DFT results

crystal  symmetry  case  functional  remark  result
monoclinic ZrO2  P2_1/c  substitutional Ge impurity at the Zr site (Ge_{Zr}), charge -1, spin 1/2, about C1 symmetry, nucleus: Ge with 3 O at 1.84 to 1.87 Å, part of the defect and with the most spin  DD-PBE0 on HSE06 geometries  this charge is never the stable one; the isotropic part lacks core polarization  a_iso(⁷³Ge) -1058 MHz; ⁷³Ge axial hyperfine parameter b (defined by A∥ = a + 2b) -15.3 MHz
interstitial La atom in OSG (SiCOH) with two methyl groups per three Si atoms  -  q = +1 e, Fermi level in mid-gap, arithmetic mean over the global-minimum sites of the cells  r²SCAN  not checked against measurements; the glass is a bond-switching model  formation energy with μ_La = E(bulk La) -0.94 eV; solution energy with a gas-phase La atom as reference -4.87 eV